Computed values

| crystal | theory | remark | result |
|---|---|---|---|
| RhGe on AlP(001) | r²SCAN | - | interface energy 1.13 J/m² |
| Sb(0001)–CaF₂(110) (fluorite structure) interface | r2SCAN+rVV10 | this method failed a lab check: a work of adhesion's change between two substrates | work of separation 0.27 J/m²; work of adhesion (at most twice the metal's surface energy) 0.27 J/m²; contact angle 97 degrees |
| BaMoO₃(100) [Pm3̄m]/SiC(110) [F4̄3m] junction | r2SCAN+rVV10 | - | shortest distance across 1.70 Å; interface dipole -2.22 eV |
| TiAl(101)–LaAlO₃(101̄0) (rhombohedral perovskite structure) interface | r2SCAN+rVV10 | this method failed a lab check: a work of adhesion's change between two substrates | work of separation 1.54 J/m²; work of adhesion (at most twice the metal's surface energy) 1.54 J/m²; contact angle 104 degrees |
| Fe(110) [Im3̄m]/CdS(110) [F4̄3m] | r2SCAN+rVV10 with HSE06 band edges | this method failed a lab check: a barrier's change between two metals on one substrate | electron barrier -0.22 eV; hole barrier 2.33 eV |
| HoAs(100) [Fm3̄m]/BAs(110) [F4̄3m] junction | r2SCAN+rVV10 | this method failed a lab check: work of separation | work of separation 0.54 J/m² |
| I41md TaAs(001) on P4/nmm Bi2OS2(001) | r2SCAN+rVV10 | this method failed a lab check: work of separation | work of separation 0.81 J/m² |
| RuGe(110) [P2₁3]/Ag₂GeO₃(001) [P2₁2₁2₁] | r2SCAN+rVV10 with HSE06 band edges | - | valence offset (film less substrate) 0.70 eV; conduction offset (film less substrate) 0.01 eV |
| Zn(0001) [P6₃/mmc]/ZnP₂(001) [P4₃2₁2] | r2SCAN+rVV10 with HSE06 band edges | this method failed a lab check: a barrier's change between two metals on one substrate | electron barrier 0.92 eV; hole barrier 1.21 eV |
| NbPd₃/GaN(0001) interface | r²SCAN | - | interface energy 1.61 J/m² |
| AlPSb (Sb content 25%)/AlGaAs (Al content 12.5%) heterojunction on a (001) GaAs substrate | HSE06 + SOC | - | electron barrier from the first layer into the second 0.222 eV; hole barrier from the first layer into the second -0.287 eV; calculated first layer's gap 1.504 eV; calculated second layer's gap 1.439 eV |
| Pd₂Si(101̄0) [P6̄2m]/GdTaO₄(111̄) [P2/c] | r2SCAN+rVV10 with HSE06 band edges | this method failed a lab check: a barrier's change between two metals on one substrate; 4f levels left out | electron barrier 1.47 eV; hole barrier 4.13 eV |